Task: estimate the r2SCAN result for Ga$_3$Cu$_2$Mn$_7$ in Immm, #71.
Answer: volume 14.2 Å³/atom